Calculated properties

With r2SCAN meta-GGA, we obtain for GdRuZn2 [Fm-3m] a largest atomic moment of 7.11 μB, a magnetisation of 1.36 T, a size of the spin polarisation at Fermi level of 6 % and a lead of parallel spins over the best other order of 10 meV per magnetic atom. With r2SCAN meta-GGA, we obtain for BaFe<sub>3</sub>GaS<sub>7</sub> [P1] a largest atomic moment of 3.49 μB, a magnetisation of 0.21 T and a lead of parallel spins over the best other order of -365 meV per magnetic atom. Calculations on MnBe [Pm-3m] with DFT (PBE) yield a largest atomic moment of 2.35 μB, a magnetisation of 1.44 T, a size of the spin polarisation at Fermi level of 47 % and a lead of parallel spins over the best other order of 71 meV per magnetic atom. With r2SCAN meta-GGA, we obtain for EuGeO<sub>4</sub>H<sub>2</sub> [I-42d] (remark: the magnetic order is undecided) a largest atomic moment of 6.77 μB, a magnetisation of 0.91 T, a size of the spin polarisation at Fermi level of 90 % and a lead of parallel spins over the best other order of 2 meV per magnetic atom.